DFT results

crystal & space group & theory & result \\
\hline
Y3Ag2Ga & P4/mmm & r2SCAN meta-GGA & mean Bader charge (Y) 1.55 e; mean Bader charge (Ag) -1.54 e; mean Bader charge (Ga) -1.58 e \\
LiBaLaS3 & Pnma & r²SCAN+rVV10 & mean Bader charge (Li) 0.87 e; mean Bader charge (Ba) 1.46 e; mean Bader charge (La) 1.93 e; mean Bader charge (S) -1.42 e \\
Cr2Co3Zn & P4/mmm & r2SCAN meta-GGA & mean Bader charge (Cr) 0.65 e; mean Bader charge (Co) -0.46 e; mean Bader charge (Zn) 0.09 e \\
CeVAsO & P4/nmm & r2SCAN meta-GGA & mean Bader charge (Ce) 2.01 e; mean Bader charge (V) 0.81 e; mean Bader charge (As) -1.53 e; mean Bader charge (O) -1.28 e \\